We ran BEEF-vdW on rescaled rev-vdW-DF2 geometries on an atomic O adlayer on the Co/Si-terminated CoSi2(110) surface (4.9 oxygen atoms per square nanometer) (remark: the same calculation in rev-vdW-DF2 missed its lab check on pure metals) and found that its integral adsorption energy per O atom relative to gaseous H2O − H2, negative if exothermic is -1.15 eV. We ran BEEF-vdW on rescaled rev-vdW-DF2 geometries on an atomic O overlayer on Pd(111) (15.1 oxygen atoms per square nanometer) (remark: the same calculation in rev-vdW-DF2 missed its lab check on pure metals; metastable, as a structure with a displaced host atom lies over 1 eV lower) and found that its integral adsorption energy per O atom relative to gaseous H2O − H2, negative if exothermic is 2.21 eV.